Simulation summary

Task: estimate the r²SCAN+rVV10 result for K₃La₂YSe₆ (C2/m, monoclinic).
Answer: average atomic basin volume of potassium from Bader analysis 21.6 Å^3, average atomic basin volume of lanthanum from Bader analysis 22.2 Å^3, average atomic basin volume of yttrium from Bader analysis 15.6 Å^3 and average atomic basin volume of selenium from Bader analysis 40.6 Å^3

Task: estimate the r2SCAN meta-GGA result for SrMgIn₃ (I4̄m2, tetragonal).
Answer: average atomic basin volume of strontium from Bader analysis 22.2 Å^3, average atomic basin volume of magnesium from Bader analysis 8.9 Å^3 and average atomic basin volume of indium from Bader analysis 36.2 Å^3

Task: estimate the r2SCAN meta-GGA result for RbSb(AsO₄)₂ (P3̄, trigonal).
Answer: average atomic basin volume of rubidium from Bader analysis 28.6 Å^3, average atomic basin volume of antimony from Bader analysis 8.6 Å^3, average atomic basin volume of arsenic from Bader analysis 8.0 Å^3 and average atomic basin volume of oxygen from Bader analysis 16.5 Å^3

Task: estimate the r2SCAN meta-GGA result for ZrCuSiAs-type LaMnAsO (P4/nmm, tetragonal).
Answer: average atomic basin volume of lanthanum from Bader analysis 20.0 Å^3, average atomic basin volume of manganese from Bader analysis 13.9 Å^3, average atomic basin volume of arsenic from Bader analysis 29.5 Å^3 and average atomic basin volume of oxygen from Bader analysis 13.5 Å^3

Task: estimate the r2SCAN meta-GGA result for MnFeCoSb (F4̄3m, cubic).
Answer: average atomic basin volume of manganese from Bader analysis 10.8 Å^3, average atomic basin volume of iron from Bader analysis 12.0 Å^3, average atomic basin volume of cobalt from Bader analysis 12.1 Å^3 and average atomic basin volume of antimony from Bader analysis 17.4 Å^3

Task: estimate the r2SCAN meta-GGA result for PdZn11In (C2/m).
Answer: average atomic basin volume of palladium from Bader analysis 18.1 Å^3, average atomic basin volume of zinc from Bader analysis 14.7 Å^3 and average atomic basin volume of indium from Bader analysis 22.1 Å^3

Q: What does r2SCAN meta-GGA give for MnThSe₃ (Cmcm, orthorhombic)?
A: The average atomic basin volume of manganese from Bader analysis is 12.6 Å^3, the average atomic basin volume of thorium from Bader analysis is 21.3 Å^3 and the average atomic basin volume of selenium from Bader analysis is 28.9 Å^3.

Q: What does r²SCAN+U+rVV10 give for TaVBr₆ (P3̄1m, trigonal)?
A: The average atomic basin volume of tantalum from Bader analysis is 13.1 Å^3, the average atomic basin volume of vanadium from Bader analysis is 11.4 Å^3 and the average atomic basin volume of bromine from Bader analysis is 34.1 Å^3.

Task: estimate the r2SCAN meta-GGA result for Ta₃V₃Sn₂ (R32, rhombohedral).
Answer: average atomic basin volume of tantalum from Bader analysis 18.2 Å^3, average atomic basin volume of vanadium from Bader analysis 12.6 Å^3 and average atomic basin volume of tin from Bader analysis 21.8 Å^3

Task: estimate the r²SCAN+rVV10 result for Sr4Bi11 (P-1).
Answer: average atomic basin volume of strontium from Bader analysis 21.4 Å^3 and average atomic basin volume of bismuth from Bader analysis 38.0 Å^3

Q: What does r2SCAN meta-GGA give for NaSm₃SiS₇ (P6₃, hexagonal)?
A: The average atomic basin volume of sodium from Bader analysis is 7.5 Å^3, the average atomic basin volume of samarium from Bader analysis is 17.8 Å^3, the average atomic basin volume of silicon from Bader analysis is 5.4 Å^3 and the average atomic basin volume of sulfur from Bader analysis is 27.1 Å^3.

Task: estimate the r2SCAN meta-GGA result for Y3Au2Zn (P4/mmm).
Answer: average atomic basin volume of yttrium from Bader analysis 16.2 Å^3, average atomic basin volume of gold from Bader analysis 30.9 Å^3 and average atomic basin volume of zinc from Bader analysis 26.8 Å^3

Task: estimate the r2SCAN meta-GGA result for Y₃MgPd₂CuAl₂ (Amm2, orthorhombic).
Answer: average atomic basin volume of yttrium from Bader analysis 16.1 Å^3, average atomic basin volume of magnesium from Bader analysis 8.1 Å^3, average atomic basin volume of palladium from Bader analysis 30.8 Å^3, average atomic basin volume of copper from Bader analysis 28.4 Å^3 and average atomic basin volume of aluminum from Bader analysis 17.5 Å^3

Q: What does r2SCAN meta-GGA give for Sc₂IrSi₂ (C2/m, monoclinic)?
A: The average atomic basin volume of scandium from Bader analysis is 11.3 Å^3, the average atomic basin volume of iridium from Bader analysis is 24.4 Å^3 and the average atomic basin volume of silicon from Bader analysis is 19.1 Å^3.

Q: What does r2SCAN meta-GGA give for CuPt-type PdAg?
A: The average atomic basin volume of palladium from Bader analysis is 16.3 Å^3 and the average atomic basin volume of silver from Bader analysis is 15.6 Å^3.

Task: estimate the r²SCAN+rVV10 result for BaYSe₂ (R3̄m, rhombohedral).
Answer: average atomic basin volume of barium from Bader analysis 27.8 Å^3, average atomic basin volume of yttrium from Bader analysis 16.4 Å^3 and average atomic basin volume of selenium from Bader analysis 35.2 Å^3